Formula & Symmetry & Case & Theory & Remark & Result \\
\hline
Y2I3 & No. 12 & substitutional zirconium on the yttrium site (Zr_Y) (9-fold site), 1-in-12 replacement & vdW-DF & - & net spin moment of the cell 1 μB; largest spin moment on one atom 0.853 μB \\
Ga6PSb5 & P3m1 & neutral Sb vacancy (site 1 of 5), 36-atom cell & LDA & doubtful & net spin moment of the cell 0.000 μB; largest spin moment on one atom 0.000 μB \\
CaScAuTe3 & P21/m & Mn substituting for Sc, 1 in 4 & GGA-PBEsol & doubtful: the moment doesn't fit the electron count, so bands are partly filled on this k-mesh & net spin moment of the cell 4.356 μB; largest spin moment on one atom 4.033 μB \\
wadsleyite (Mg2SiO4) & - & substitutional bismuth on the magnesium site (Bi_Mg) (site 1 of 3), 1-in-8 replacement & GGA-PBEsol & - & net spin moment of the cell 1 μB; largest spin moment on one atom 0.176 μB \\
ilmenite NiTiO3 & R-3 & Pd substituting for Ni, 1 in 8 & GGA-PBEsol & not the ground state & net spin moment of the cell 12 μB; largest spin moment on one atom 1.511 μB \\
Y2Ni2Ga & No. 71 & substitutional iron on the nickel site (Fe_Ni), 1-in-12 replacement & GGA-PBEsol & doubtful & net spin moment of the cell 1.024 μB \\
Cu2TlAlSe4 & I-42m & Ni substituting for Cu, 1 in 8 & GGA-PBEsol & doubtful: the moment doesn't fit the electron count, so bands are partly filled on this k-mesh & net spin moment of the cell 1.149 μB; largest spin moment on one atom 0.697 μB \\
K2Li2ZrTe4 & No. 21 & substitutional vanadium on the zirconium site, 1-in-4 replacement & r²SCAN & - & net spin moment of the cell 1 μB; largest spin moment on one atom 1.270 μB \\
Mg3MnN3 & No. 63 & substitutional phosphorus on the nitrogen site (P_N) (6-fold site), 1-in-12 replacement & LDA & - & net spin moment of the cell 0.026 μB; largest spin moment on one atom 1.711 μB \\
wurtzite-derived Zn2PN3 & - & substitutional selenium on the phosphorus site (Se_P), 1-in-6 replacement & r2SCAN+rVV10 & - & net spin moment of the cell 1 μB; largest spin moment on one atom 0.381 μB \\
Li2FeAlO4 & No. 31 & neutral oxygen vacancy (V_O) (site 1 of 3), 32-atom supercell & WC & - & net spin moment of the cell 18 μB; largest spin moment on one atom 3.813 μB \\
monoclinic ZrO2 & - & substitutional lutetium on the zirconium site (Lu_Zr), with 6.25% lutetium & r2SCAN+D3(BJ)-ATM & - & net spin moment of the cell 1 μB; largest spin moment on one atom 0.114 μB \\
SnSi5Ge6 & No. 3 & neutral silicon self-interstitial (Si_i), 24-atom supercell & HSE & doubtful & net spin moment of the cell 0.500 μB; largest spin moment on one atom 0.035 μB \\
α-TeO2 & P41212 & Br substituting for O, 1 in 16 & BLYP & - & net spin moment of the cell 1 μB; largest spin moment on one atom 0.369 μB \\
Li4UO5 & No. 87 & substitutional phosphorus on the oxygen site (P_O) (next to 5 Li and 1 U), 1-in-20 replacement & r²SCAN & - & net spin moment of the cell 1 μB; largest spin moment on one atom 0.389 μB \\
InTaO4 & No. 12 & substitutional hafnium on the tantalum site (Hf_Ta), 1-in-6 replacement & GGA-PBEsol & - & net spin moment of the cell 0.999 μB; largest spin moment on one atom 0.333 μB \\
KCuS & No. 62 & substitutional lead on the copper site (Pb_Cu), 1-in-8 replacement & GGA-PBEsol & doubtful & net spin moment of the cell 0.333 μB; largest spin moment on one atom 0.053 μB \\
SC16 GaAs & No. 205 & substitutional germanium on the gallium site (Ge_Ga), with 6.25% germanium & LDA & doubtful: the k-mesh, or the interpolation on it, may be too coarse & net spin moment of the cell 0.404 μB; largest spin moment on one atom 0.041 μB \\
β-Co & - & substitutional zirconium atom (Zr_Co), 1-in-27 replacement & AM05 & doubtful & net spin moment of the cell 39.05 μB \\
MnCr2S4 & No. 2 & neutral chromium vacancy (V_Cr), 28-atom supercell & LDA & doubtful: the moment doesn't fit the electron count, so bands are partly filled on this k-mesh & net spin moment of the cell 2.142 μB; largest spin moment on one atom 3.220 μB \\
inverse perovskite Ca3SnO & - & substitutional carbon on the oxygen site (C_O), 1-in-8 replacement & GGA-PBEsol & doubtful: the moment doesn't fit the electron count, so bands are partly filled on this k-mesh & net spin moment of the cell 1.243 μB; largest spin moment on one atom 0.161 μB \\
Ca4Al6O13 & I-43m & Sb substituting for Ca, 1 in 8 & LDA & - & net spin moment of the cell 0.999 μB; largest spin moment on one atom 0.276 μB \\
ordered InP0.5As0.25Sb0.25 & No. 6 & neutral phosphorus vacancy (V_P) (site 4 of 4), 32-atom supercell & B3LYP & doubtful & net spin moment of the cell 0.500 μB; largest spin moment on one atom 0.084 μB \\
kesterite Cu2ZnGeS4 & No. 82 & substitutional rhodium on the germanium site (Rh_Ge), 1-in-4 replacement & r²SCAN & - & net spin moment of the cell 1 μB; largest spin moment on one atom 0.603 μB \\